We ran r²SCAN on a Ga atom (bonded to 3 O and 1 H; to 4 O without the defect; 1.68 Å from the defect) at an O vacancy holding one H (charge -1; as H on metal; the missing O was bonded to 2 In and 2 Ga; nearest metals Ga at 1.7 Å, Ga at 1.9 Å, In at 2.9 Å, In at 3.4 Å and In at 3.4 Å) in amorphous In-Ga-Zn-O (In:Ga:Zn = 3:2:1) (remark: not checked against measurements; a learned potential made the glass; it may ionize in a larger cell; metals trap two of the electrons, and in HSE06 such forms are almost never as stable as charge +1; includes a lasting rearrangement of the glass; without the cell's charged background, about 0.2 eV higher per unit of positive charge; with the core hole its sign may differ) and found that its initial-state Ga 1s core-level binding energy shift relative to the Ga average in the defect-free film is 0.48 eV and its Ga 1s binding energy shift without final-state effects, relative to the same atom in the absence of the defect is 0.36 eV. When a Ga atom (neighbours O at 1.76, 1.76 and 1.79 Å; nearest metal Zn at 2.90 Å; 2.37 Å from the defect) at an O vacancy (charge +2; the missing O was bonded to 2 In and 2 Ga; nearest metals Ga at 2.4 Å, In at 2.5 Å, Ga at 2.6 Å, In at 2.9 Å and In at 3.6 Å) in amorphous In-Ga-Zn oxide (In:Ga:Zn = 2:3:1) is calculated with r²SCAN (remark: not checked against measurements; a learned potential made the glass; without the cell's charged background, about 0.2 eV higher per unit of positive charge; with the core hole its sign may differ), the initial-state Ga 1s core-level binding energy shift relative to the Ga average in the defect-free film is 0.76 eV and the Ga 1s binding energy shift without final-state effects, relative to the same atom in the absence of the defect is 1.19 eV. When a Ga atom (bonded to 5 O; to 6 O without the defect; 3.73 Å from the defect) at interstitial H (charge -1; as a hydroxyl; nearest metals Zn at 2.3 Å, Zn at 2.4 Å, Zn at 2.6 Å, Ga at 2.8 Å and Ga at 3.5 Å) in amorphous In-Ga-Zn oxide (In:Ga:Zn = 1:2:1) is calculated with r²SCAN (remark: not checked against measurements; a learned potential made the glass; metals trap two of the electrons, and in HSE06 such forms are almost never as stable as charge +1; includes a lasting rearrangement of the glass; without the cell's charged background, about 0.2 eV higher per unit of positive charge; with the core hole its sign may differ), the initial-state Ga 1s core-level binding energy shift relative to the Ga average in the defect-free film is -0.07 eV and the Ga 1s binding energy shift without final-state effects, relative to the same atom in the absence of the defect is -0.10 eV. We ran r²SCAN on a Ga atom (bonded to 5 O; 3.38 Å from the defect) at an O vacancy holding one H (charge -1; as H on metal; the missing O was bonded to 1 In and 2 Ga; nearest metals Ga at 1.4 Å, Ga at 1.6 Å, In at 2.4 Å, Ga at 2.8 Å and Ga at 3.4 Å) in amorphous In-Ga oxide (In:Ga = 1:5) (remark: not checked against measurements; a learned potential made the glass; metals trap two of the electrons, and in HSE06 such forms are almost never as stable as charge +1; without the cell's charged background, about 0.2 eV higher per unit of positive charge; with the core hole its sign may differ) and found that its initial-state Ga 1s core-level binding energy shift relative to the Ga average in the defect-free film is -0.76 eV and its Ga 1s binding energy shift without final-state effects, relative to the same atom in the absence of the defect is -0.27 eV. When a Ga atom (neighbours O at 1.80, 1.83, 1.86 and 1.89 Å; nearest metal Zn at 3.06 Å) in amorphous In-Ga-Zn oxide (In:Ga:Zn = 2:1:2) (defect-free, quenched sample 7) is calculated with r²SCAN (remark: not checked against measurements; a learned potential made the glass), the initial-state Ga 1s core-level binding energy shift relative to the Ga average in the defect-free film is 0.09 eV. When a Ga atom (bonded to 4 O; 3.77 Å from the defect) at interstitial H (charge -1; as a hydroxyl; nearest metals Ga at 2.4 Å, Ga at 2.4 Å, Ga at 2.5 Å, Ga at 3.0 Å and Ga at 3.2 Å) in Ga$_{2}$O$_{3}$ with an amorphous structure is calculated with r²SCAN (remark: not checked against measurements; a learned potential made the glass; metals trap two of the electrons; without the cell's charged background, about 0.2 eV higher per unit of positive charge; with the core hole its sign may differ), the initial-state Ga 1s core-level binding energy shift relative to the Ga average in the defect-free film is -0.07 eV and the Ga 1s binding energy shift without final-state effects, relative to the same atom in the absence of the defect is -0.06 eV. When a Ga atom (bonded to 4 O; 3.60 Å from the defect) (the lower in shift of 2 such) at an O vacancy holding one H (charge +1; as H on metal; the missing O was bonded to 1 Ga and 3 Zn; nearest metals Ga at 1.8 Å, Zn at 2.3 Å, Zn at 2.4 Å, Zn at 2.5 Å and Zn at 3.6 Å) in amorphous GaZnO_x (Ga/Zn = 1/2) is calculated with r²SCAN (remark: not checked against measurements; a learned potential made the glass; without the cell's charged background, about 0.2 eV higher per unit of positive charge; with the core hole its sign may differ), the initial-state Ga 1s core-level binding energy shift relative to the Ga average in the defect-free film is 0.28 eV and the Ga 1s binding energy shift without final-state effects, relative to the same atom in the absence of the defect is 0.04 eV. We ran r²SCAN on a Ga atom (bonded to 4 O; 3.50 Å from the defect) at an O vacancy (charge +2; the missing O was bonded to 1 In and 3 Zn; nearest metals Zn at 2.0 Å, Zn at 2.0 Å, In at 2.4 Å, Zn at 2.5 Å and Zn at 2.9 Å) in amorphous In-Ga-Zn-O (In:Ga:Zn = 1:3:6) (remark: not checked against measurements; a learned potential made the glass; without the cell's charged background, about 0.2 eV higher per unit of positive charge; with the core hole its sign may differ) and found that its initial-state Ga 1s core-level binding energy shift relative to the Ga average in the defect-free film is -0.10 eV and its Ga 1s binding energy shift without final-state effects, relative to the same atom in the absence of the defect is 0.08 eV. We ran r²SCAN on a Ga atom (bonded to 4 O; 3.12 Å from the defect) at interstitial H (charge -1; as a hydroxyl; nearest metals Ga at 2.4 Å, Ga at 2.6 Å, Ga at 2.9 Å, Zn at 3.0 Å and Ga at 3.1 Å) in amorphous GaZnO_x (Ga/Zn = 2/1) (remark: not checked against measurements; a learned potential made the glass; metals trap two of the electrons; without the cell's charged background, about 0.2 eV higher per unit of positive charge; with the core hole its sign may differ) and found that its initial-state Ga 1s core-level binding energy shift relative to the Ga average in the defect-free film is -0.20 eV and its Ga 1s binding energy shift without final-state effects, relative to the same atom in the absence of the defect is -0.52 eV. When a Ga atom (with a share of the trapped electrons; neighbours O at 1.87, 1.89 and 1.94 Å; nearest metal Zn at 2.34 Å; 2.52 Å from the defect) at interstitial H (charge -1; as a hydroxyl; nearest metals Ga at 2.3 Å, Zn at 2.5 Å, Ga at 2.5 Å, Ga at 2.8 Å and Zn at 3.0 Å) in amorphous In-Ga-Zn-O (In:Ga:Zn = 1:1:2) is calculated with r²SCAN (remark: not checked against measurements; a learned potential made the glass; metals trap two of the electrons, and in HSE06 such forms are almost never as stable as charge +1; includes a lasting rearrangement of the glass; without the cell's charged background, about 0.2 eV higher per unit of positive charge; with the core hole its sign may differ), the initial-state Ga 1s core-level binding energy shift relative to the Ga average in the defect-free film is -0.23 eV and the Ga 1s binding energy shift without final-state effects, relative to the same atom in the absence of the defect is -0.26 eV. We ran r²SCAN on a Ga atom (neighbours O at 1.84, 1.94, 1.95 and 2.01 Å; H at 1.64 Å; nearest metal Ga at 3.06 Å; 1.64 Å from the defect) at an O vacancy holding one H (charge +1; as H on metal; the missing O was bonded to 1 In and 2 Ga; nearest metals Ga at 1.9 Å, In at 2.2 Å, Ga at 2.3 Å, Ga at 3.1 Å and Ga at 3.7 Å) in amorphous InGaO_x (In/Ga = 1/2) (remark: not checked against measurements; a learned potential made the glass; without the cell's charged background, about 0.2 eV higher per unit of positive charge; with the core hole its sign may differ) and found that its initial-state Ga 1s core-level binding energy shift relative to the Ga average in the defect-free film is 0.60 eV and its Ga 1s binding energy shift without final-state effects, relative to the same atom in the absence of the defect is 0.38 eV. When a Ga atom (bonded to 6 O; 2.67 Å from the defect) at interstitial H (charge -1; as a hydroxyl; nearest metals In at 2.5 Å, Ga at 2.7 Å, In at 2.8 Å, In at 2.8 Å and Ga at 2.9 Å) in amorphous InGaO_x (In/Ga = 2/1) is calculated with r²SCAN (remark: not checked against measurements; a learned potential made the glass; it may ionize in a larger cell; metals trap two of the electrons, and in HSE06 such forms are almost never as stable as charge +1; includes a lasting rearrangement of the glass; without the cell's charged background, about 0.2 eV higher per unit of positive charge; with the core hole its sign may differ), the initial-state Ga 1s core-level binding energy shift relative to the Ga average in the defect-free film is -0.66 eV and the Ga 1s binding energy shift without final-state effects, relative to the same atom in the absence of the defect is 0.05 eV. We ran r²SCAN on a Ga atom (bonded to 4 O; 3.26 Å from the defect) at an O vacancy (charge +2; the missing O was bonded to 2 Ga and 1 Zn; nearest metals Zn at 1.6 Å, Ga at 2.2 Å, Ga at 2.6 Å, Zn at 3.2 Å and Ga at 3.3 Å) in amorphous GaZnO_x (Ga/Zn = 1/1) (remark: not checked against measurements; a learned potential made the glass; includes a lasting rearrangement of the glass; without the cell's charged background, about 0.2 eV higher per unit of positive charge; with the core hole its sign may differ) and found that its initial-state Ga 1s core-level binding energy shift relative to the Ga average in the defect-free film is 0.09 eV and its Ga 1s binding energy shift without final-state effects, relative to the same atom in the absence of the defect is -0.34 eV. When a Ga atom (bonded to 5 O; 3.35 Å from the defect) at interstitial H (charge +1; as a hydroxyl; nearest metals Ga at 2.4 Å, In at 2.7 Å, Ga at 3.0 Å, Zn at 3.1 Å and Ga at 3.4 Å) in amorphous In-Ga-Zn oxide (In:Ga:Zn = 1:4:1) is calculated with r²SCAN (remark: not checked against measurements; a learned potential made the glass; without the cell's charged background, about 0.2 eV higher per unit of positive charge; with the core hole its sign may differ), the initial-state Ga 1s core-level binding energy shift relative to the Ga average in the defect-free film is 0.14 eV and the Ga 1s binding energy shift without final-state effects, relative to the same atom in the absence of the defect is 0.10 eV. We ran r²SCAN on a Ga atom (bonded to 4 O; 2.83 Å from the defect) at interstitial H (charge -1; as H on metal; nearest metals Ga at 1.6 Å, Ga at 2.6 Å, Ga at 2.7 Å, Ga at 2.8 Å and Zn at 2.9 Å) in amorphous GaZnO_x (Ga/Zn = 5/1) (remark: not checked against measurements; a learned potential made the glass; usually not the lowest form at this charge; without the cell's charged background, about 0.2 eV higher per unit of positive charge; with the core hole its sign may differ) and found that its initial-state Ga 1s core-level binding energy shift relative to the Ga average in the defect-free film is -0.09 eV and its Ga 1s binding energy shift without final-state effects, relative to the same atom in the absence of the defect is 0.07 eV. We ran r²SCAN on a Ga atom (bonded to 5 O; 2.42 Å from the defect) at two interstitial H from a split H2 (charge 0; as one H on metal and a hydroxyl; the metals nearest to either H are Zn at 1.6 Å, Ga at 2.4 Å, Zn at 2.5 Å, Ga at 2.6 Å and Zn at 2.7 Å) in low-density amorphous InGaZnO$_{4}$ (5.53 g/cm³) (remark: not checked against measurements; a learned potential made the glass; with the core hole its sign may differ) and found that its initial-state Ga 1s core-level binding energy shift relative to the Ga average in the defect-free film is -0.10 eV and its Ga 1s binding energy shift without final-state effects, relative to the same atom in the absence of the defect is 0.55 eV.